Simulation summary

Task: estimate the transition-state theory on rev-vdW-DF2//r²SCAN+rVV10 result for the reaction [C4H11O2Si]* + Mo(CO)6 → [C4H11O2Si]Mo(CO)5* + CO at a full inhibitor layer of butyltrihydroxysilane (bound by Si(nBu)(OH)3 + H* → SiC4H11O2* + H2O; 2.8 per nm²), less one molecule per cell, on a-SiO₂ (4.1 OH/nm²) (1.45 nm² cell, gas at 10 Pa) (remark: not checked against measurements; one patch of a glass that a learned potential made; the slab has a lower form; with estimated vibrations).
Answer: base-10 logarithm of the per-site net rate in s⁻¹ at 150 °C, assuming no competing reactions -9.3, base-10 logarithm of the per-site net rate in s⁻¹ at 250 °C, assuming no competing reactions -7.5 and base-10 logarithm of the per-site net rate in s⁻¹ at 350 °C, assuming no competing reactions -6.3